| compound | symmetry | case | theory | result | measured |
|---|---|---|---|---|---|
| monoclinic InGaAl₂N₄ | Cm | uniaxial [010] strain of -2.4% | DFT-PBEsol | min. optical phonon freq. at Γ (imag. as negative) 109.7 1/cm; ε∞ (isotropic average) 5.595; orientationally averaged refractive index in the long-wavelength limit 2.365 | - |
| t-ZrO₂ | - | (001) in-plane biaxial strain of -1.5% | DFT-PBEsol | min. optical phonon freq. at Γ (imag. as negative) 145.1 1/cm; ε∞ (isotropic average) 5.581; orientationally averaged refractive index in the long-wavelength limit 2.362; birefringence n∥ − n⊥ relative to the optic axis -0.089 | ZrO2 (tetragonal, P42/nmc): refractive index = 2.05 (film, visible region, approximate); unstrained ZrO2 (baddeleyite, P21/c): size of the birefringence = 0.07 (single crystal, at 589 nm); unstrained ZrO2 (tetragonal, P42/nmc): electronic permittivity = 4.9 (orientation average) |
| rhombohedral PbHgS₂ | R-3m | at 4 GPa | PET-OMAD-S (machine-learned potential) | min. optical phonon freq. at Γ (imag. as negative) 65.74 1/cm | - |
| orthorhombic TiSi | Cmmm | uniaxial [001] strain of +0.8% | DFT-PBEsol | min. optical phonon freq. at Γ (imag. as negative) 142.8 1/cm | - |